DFT results

tetragonal Au5Cu2Ni (P4/mmm) by DFT (r2SCAN) => density 16.00 g/cm³, energy above competing phases 32 meV/atom, cohesive energy 3.70 eV/atom, states at Fermi level 0.38 per eV per atom
cubic RhTa3Ge2C (F-43m) by DFT (r2SCAN) => formation energy -0.34 eV/atom
NaGeSiN3 (Cc), (110) surface by DD-RSH-CAM, as a correction to r2SCAN+rVV10 => ionisation energy by DD-RSH-CAM 5.92 eV, electron affinity by DD-RSH-CAM 0.08 eV
PdHf18Sn5O48 (C2) by B3LYP => magnetic moment 0.00 μB/atom
monoclinic MoPdPb2O6 (P2_1/m) by hybrid DFT (HSE06) => calculated band gap 2.69 eV
hexagonal SrSi4O9 (P-6c2) by a search for surface states (r2SCAN) (remark: a learned potential puts a cut that couldn't be used 0.57 J/m² lower) => calculated semilocal surface band gap 3.21 eV
rhombohedral BiPb2TlCs4F12 (R-3) by PBE0 => calculated band gap 5.35 eV
monoclinic VPdKO4 (C2/m) by r2SCAN+rVV10 => density 3.89 g/cm³, energy above competing phases 86 meV/atom, cohesive energy 5.02 eV/atom
hexagonal Ga9Ta6Ti24CsC18O6 (P-62m) by DFT (r2SCAN) => volume 13.4 Å³/atom
tetragonal In15RuSb16 (I-4m2) by r2SCAN+rVV10 => volume 34.0 Å³/atom
hexagonal Li2Cs2SeS (10-12) surface (P-6m2) by HSE06, as a correction to r2SCAN (remark: about 0.3 eV less on a face of like energy) => electron affinity by HSE06 1.00 eV, ionisation energy by HSE06 at the most stable face 3.94 eV
orthorhombic InIrYb (Pnma) by DFT (r2SCAN) => formation energy -0.68 eV/atom